Calculated properties

r²SCAN gives defect pyrochlore sodium tantalum oxide a directionally averaged hole effective mass (harmonic mean) of 1.300 m_0.
GGA-PBEsol predicts that KCdInCl6 (space group P312) (remark: doubtful) has a directionally averaged hole effective mass (harmonic mean) of 5.327 m_0.
DFT-LDA predicts that F (space group I-43m) has a directionally averaged hole effective mass (harmonic mean) of 3.522 m_0.
GGA-PBEsol predicts that In3AlN4 (space group Cm) has a directionally averaged hole effective mass (harmonic mean) of 0.175 m_0.